Computed values

[ωB97M-V/SMD//B3LYP-D4 with no outer waters] water-solvated [NbO(C2H3O2)(C2H4O2)(OH)2(H2O)] complex, distorted octahedral, singlet, ligand bound by 2 carboxyl O, protonated at carboxyl O; ligand, in any protonation state: acetate: intrinsic atomic orbital (IAO) charge of the most positive hydrogen = 0.434 e